{"compound": "monoclinic ZrO2", "system": "complex of Al substituting for Zr and an O vacancy (Al(Zr)–V(O)), charge 0, spin 1/2, on the O site with 3 Zr at a mean 2.09 Å, about C1 symmetry, nucleus: Zr with 6 O at 2.04 to 2.26 Å, with the most spin", "method": "DD-PBE0 on HSE06 geometries", "remark": "not checked against measurements", "quadrupole interaction constant eQV_zz/h for zirconium-91 [MHz]": -50.1}
{"compound": "Hf1 O4 Zr1", "space_group": "No. 7", "system": "complex of Si substituting for Hf and W substituting for Hf (Si(Hf)–W(Hf)), polar orthorhombic phase, Hf and Zr in alternate (001) planes, charge -1, spin 3/2, about C1 symmetry, nucleus: Zr with 7 O at 2.05 to 2.28 Å, 3.42 Å from the atom with the most spin", "method": "r²SCAN on HSE06 geometries", "remark": "not checked against measurements", "quadrupole interaction constant eQV_zz/h for zirconium-91 [MHz]": 14.2}